Computed values

Al₂La₂Se₃S in Pm | r2SCAN (remark: doubtful: the cell and its end members may not have kept one structure) | LaAlSe₂–LaAlS₂ mixing energy (P21/m endmembers as reference) 13.04 meV/atom